Computed values

formula; space group; case; method; remark; result
ordered Sn0.3Ge0.1Si0.6; Cm; P_Si center (site 3 of 6), 1 in 18; DFT (r2SCAN); -; computed HOMO-LUMO energy gap ΔEHL 0.000 eV
V2Pt3S3Se7; Cm; free-standing 2D crystal, 1 layer; rVV10; -; maximum site-projected spin moment 1.059 μ_B
ordered Mg0.125Zn0.875S0.875Se0.125; P3m1; -; DFT (r2SCAN); -; "computed maximum gap around the Fermi energy 2.231 eV; computed HOMO-LUMO energy gap ΔEHL 2.231 eV"
MgCu2Zn4; R-3m; (0001) surface, 6.2 Å film; PBEsol+D3(BJ); doubtful; DOS near EF (about ±0.2 eV) 0.384 states/eV per atom
Mg12AuIn3; P4/mmm; Cd_In center (site 1 of 2), 1 in 6; TM; doubtful: it includes the strain energy of another functional's geometry; substitutional energy 0.25 eV
TiBiSe2; P-6m2; (11-20)-oriented surface, 3.5 Å film; DFT (r2SCAN); -; "DOS near EF (about ±0.2 eV) 0.429 states/eV per atom; maximum site-projected spin moment 0.870 μ_B"
Ta2Ni3Ge; P63/mmc; (10-10) surface, 8.4 Å film; SevenNet-l3i5 (machine-learned potential); -; γ_surf 2.04 J m-2
Hf4Zr4C4N; C2/m; -; DFT (r2SCAN); -; mixing enthalpy with respect to R-3m Hf8C4N and R-3m Zr8C4N -0.946 meV per atom